Relaxed structures from a DFT study of the reaction SiH2I2* → SiHI2* + H* on Ni-terminated δ-Ni2Si(100) (axes b < a < c) precovered with 5.7 Cl per nm²

They can include metastable forms and reference structures, such as a clean host or a free molecule. Learned potentials proposed many of the starting structures, and made any amorphous part.

A slab (Cl6Ni48Si24), relaxed in rev-vdW-DF2 with the first 32 atoms held:
78
Lattice="10.2355 0 0 -0.551 10.2207 0 0 0 25" pbc="T T F"
Ni 0.311 1.679 6
Ni 7.85 4.234 6
Ni 5.154 6.789 6
Ni 2.457 9.344 6
Ni 4.737 0.949 6.646
Ni 2.041 3.504 6.646
Ni 9.58 6.059 6.646
Ni 6.883 8.614 6.646
Si 9.008 0.055 6.872
Si 6.311 2.61 6.872
Si 3.615 5.165 6.872
Si 0.918 7.72 6.872
Si 2.542 1.332 7.232
Si -0.155 3.887 7.232
Si 7.384 6.443 7.232
Si 4.687 8.998 7.232
Ni 8.507 2.226 7.459
Ni 5.81 4.782 7.459
Ni 3.114 7.337 7.459
Ni 0.417 9.892 7.459
Ni 6.777 0.401 8.104
Ni 4.081 2.956 8.104
Ni 1.384 5.511 8.104
Ni 8.923 8.067 8.104
Ni 0.762 2.154 8.508
Ni 8.3 4.709 8.508
Ni 5.604 7.264 8.508
Ni 2.907 9.819 8.508
Ni 9.268 0.329 9.154
Ni 6.571 2.884 9.154
Ni 3.874 5.439 9.154
Ni 1.178 7.994 9.154
Si 4.988 1.213 9.282
Si 2.285 3.775 9.296
Si 9.828 6.321 9.312
Si 7.141 8.873 9.296
Si 8.745 2.477 9.768
Si 6.048 5.033 9.767
Si 3.349 7.588 9.771
Si 0.655 10.141 9.771
Ni 2.786 1.589 9.888
Ni 0.08 4.132 9.915
Ni 7.616 6.69 9.914
Ni 4.931 9.255 9.888
Ni 1.756 5.957 10.533
Ni 9.348 8.462 10.533
Ni 7.234 0.836 10.578
Ni 4.491 3.436 10.579
Ni 0.309 1.734 11.079
Ni 7.846 4.229 11.079
Ni 5.209 6.789 11.081
Ni 2.532 9.424 11.059
Ni 4.739 0.95 11.518
Ni 2.034 3.458 11.525
Ni 9.527 6.004 11.54
Ni 6.838 8.605 11.525
Si 6.273 2.571 11.915
Si 3.554 5.125 12.011
Si 8.42 10.212 12.01
Si 2.52 1.298 12.241
Ni 3.069 7.315 12.156
Si 0.841 7.639 12.152
Si 4.654 8.974 12.241
Ni 0.397 9.846 12.156
Si -0.202 3.827 12.263
Si 7.325 6.392 12.262
Ni 8.46 2.184 12.443
Ni 5.77 4.732 12.446
Ni 1.39 5.484 12.89
Ni 8.895 8.072 12.89
Ni 6.774 0.417 13.036
Ni 4.093 2.956 13.036
Cl 2.821 1.614 14.418
Cl 0.304 4.332 14.446
Cl 7.803 6.924 14.445
Cl 4.956 9.293 14.417
Cl 7.972 1.64 14.567
Cl 5.267 4.199 14.569
